DFT results

Calculations on Pt3TeSe5 [#146] with r2SCAN+D3(BJ) yield a heat of formation of -0.4 eV per atom.

Calculations on TiNb3S8 [#12] with DFT (LDA) yield a heat of formation of -1.5 eV per atom.

With DFT-PBEsol, we obtain for Pb3HgS4 [#123] a heat of formation of -0.4 eV per atom.

With DFT-r2SCAN, we obtain for Hf3Ru [#71] a heat of formation of -0.4 eV per atom.

Calculations on Ca2Pd [#140] with DFT-r2SCAN yield a heat of formation of -0.5 eV per atom.

Calculations on NaGaIn2F6 [#166] with DFT-r2SCAN yield a heat of formation of -2.5 eV per atom.

Calculations on CuGa3P2S2 [#115] with r2SCAN+D3(BJ)-ATM yield a heat of formation of -0.6 eV per atom.

With DFT-r2SCAN, we obtain for Sb3GaP4 [#156] a heat of formation of 0.1 eV per atom.